Computed values

r2SCAN meta-GGA gives Zr impurity at the Σ5 (210)[001] symmetric tilt grain boundary in face-centered cubic Rh (most stable solute configuration, Γ = 1/0.81 atoms/nm²) a nearest Rh neighbor distance of the Zr solute of 2.68 Å, a Bader charge on the Zr solute atom of 1.77 e and a Voronoi volume of the Zr solute of 16.3 Å^3.